Computed values

triclinic sodium yttrium tetrafluoride (P1, no. 1) by GGA-PBE → magnetic moment 0.00 μB/atom
orthorhombic calcium yttrium sulfide Ca2Y2S5 (Cmcm, no. 63) by r2SCAN+rVV10 → mass that the first step gives off as S 3.4 %
rhombohedral caesium hexafluoroantimonate (R-3, no. 148) by HSE06 hybrid DFT → computed band gap 7.85 eV
BaSi3 (I4/mmm) by GGA-PBE → density 4.16 g/cm³, energy above competing phases 98 meV/atom, cohesive energy 4.08 eV/atom, states at Fermi level 0.35 per eV per atom
trigonal Hf2Ta3C3F (P-3m1, no. 164) by r2SCAN+rVV10 → density 13.30 g/cm³, energy above competing phases 58 meV/atom, cohesive energy 8.19 eV/atom, states at Fermi level 0.32 per eV per atom
tetragonal hafnium cobalt nickel silicide Hf2Co3NiSi4 (P-4m2, no. 115), spin polarisation off by r2SCAN meta-GGA → bulk modulus 202 GPa
trigonal potassium copper molybdenum fluoride K2CuMoF6 (P-3m1, no. 164) by r2SCAN+U → volume 15.9 Å³/atom
trigonal rubidium iron titanium oxide RbFeTiO4 (P321, no. 150) by r2SCAN+U → computed band gap 2.85 eV
rhombohedral Mo-Fe compound Mo6Fe7 (R-3m, no. 166) by GGA-PBE → largest atomic moment 1.71 μB, magnetisation 0.15 T, size of the spin polarisation at Fermi level 3 %, lead of parallel spins over the best other order -10 meV per magnetic atom
rhombohedral cadmium carbodiimide (R-3m, no. 166) by GGA-PBE → computed least direct gap 2.35 eV
tetragonal KLa(CO3)2 (P-42_1m, no. 113) by r2SCAN meta-GGA → volume 16.3 Å³/atom
cubic La7Sb3As6 (Fm-3m, no. 225) by r2SCAN meta-GGA → bulk modulus 64 GPa
tetragonal cesium sodium holmium iodide Cs2NaHoI6 (I4/m, no. 87) by r2SCAN+rVV10 (remark: 4f moments left out) → magnetic moment 0.00 μB/atom
tetragonal Co-Ni-Be compound Co2NiBe2 (I4/mmm, no. 139) by r2SCAN meta-GGA → magnetic moment 0.57 μB/atom
monoclinic rubidium lithium nickel fluoride Rb2LiNiF6 (C2/m, no. 12) by r2SCAN+U → formation energy -2.68 eV/atom
Cu5Fe2Cr3O10 (C2/m) by HSE06 hybrid DFT → computed band gap 2.01 eV
orthorhombic beryllium chromium vanadium oxide BeCrVO4 (Pnma, no. 62) by r2SCAN meta-GGA → computed least direct gap 0.63 eV
tetragonal lead gadolinium oxide PbGd2O2 (I4/mmm, no. 139) by r2SCAN meta-GGA → largest atomic moment 6.85 μB, magnetisation 0.00 T, size of the spin polarisation at Fermi level 0.0 %, lead of parallel spins over the best other order -9 meV per magnetic atom
trigonal cesium lithium vanadium iodide Cs2LiVI6 (P-3m1, no. 164) by r2SCAN+rVV10 (remark: the magnetic order is undecided) → magnetic moment 0.00 μB/atom
cubic rubidium silver chromium fluoride Rb2AgCrF6 (Fm-3m, no. 225) by r2SCAN+U → largest atomic moment 2.42 μB, magnetisation 0.00 T, lead of parallel spins over the best other order 0.0 meV per magnetic atom
orthorhombic Zr-Nb-W compound ZrNbW (Imma, no. 74) by GGA-PBE → shear modulus 58 GPa, Young's modulus 156 GPa
K2Se2 (P-62m) by r2SCAN+rVV10 → formation energy -1.11 eV/atom
tetragonal Co-Ni-Be compound CoNi2Be5 (P4/mmm, no. 123) by r2SCAN meta-GGA → volume 8.4 Å³/atom
ZnMn2O4 (I41/amd) by r2SCAN+U → lead of parallel spins over the best other order -44 meV per magnetic atom